Computed values

crystal & symmetry & system & method & result & measured \\
\hline
GaTeBr & Pnnm, no. 58 & - & r²SCAN+D4 & mass density 4.90 g/cm3; energy above the lowest-energy combination of other phases -48 meV/atom & GaTeBr (phase not stated): density 4.83 g/cm³ \\
AgLi3O2 & Iba2, no. 45 & - & r²SCAN & mass density 4.22 g/cm3; energy above the lowest-energy combination of other phases 62 meV/atom; cohesive energy 3.70 eV/atom & - \\
Cu3NdBa2O6 & P4/mmm, no. 123 & - & r²SCAN & mass density 6.49 g/cm3; energy above the lowest-energy combination of other phases -19 meV/atom; DOS at EF 0.12 per eV per atom & - \\
Pd6SiTe2 & P-62m & - & r²SCAN & mass density 9.86 g/cm3; energy above the lowest-energy combination of other phases 63 meV/atom; cohesive energy 4.19 eV/atom; DOS at EF 0.33 per eV per atom & - \\
GaCu2Pt3 & P63/mcm, no. 193 & - & GGA-PBEsol & mass density 15.68 g/cm3; DOS at EF 0.56 per eV per atom & - \\
Th2Pt4B4C2H & Cm, no. 8 & without spin polarization & r²SCAN & mass density 13.39 g/cm3; cohesive energy 6.47 eV/atom; DOS at EF 0.39 per eV per atom & - \\
PrRuSn & Pnma & - & r²SCAN & mass density 8.70 g/cm3; energy above the lowest-energy combination of other phases 58 meV/atom; DOS at EF 0.58 per eV per atom & - \\
Cs2PdBr4 & P4/mmm & - & r²SCAN+rVV10 & mass density 4.03 g/cm3; energy above the lowest-energy combination of other phases 21 meV/atom; cohesive energy 3.07 eV/atom & - \\